{"compound": "NbAsO5", "space_group": "P4/nmm", "system": "on the lattice of NbPO5", "method": "PBEsol", "remark": "doubtful", "electron band mass [mₑ]": 0.97}
{"compound": "indium aluminum antimonide (InAl5Sb6)", "space_group": "Pmm2", "method": "PBEsol", "ΔHf [eV/atom]": -0.11}
{"compound": "BaPbLaPO6", "space_group": "F-43m", "method": "HSE06@PBE", "calculated band gap [eV]": 4.48}
{"compound": "γ-titanium monohydride", "space_group": "P4_2/mmc", "system": "+2.4% biaxial strain in the (001) plane, other dimensions held", "method": "WC", "lowest Γ-point phonon frequency excluding acoustic modes (imaginary reported as negative) [1/cm]": 189.1}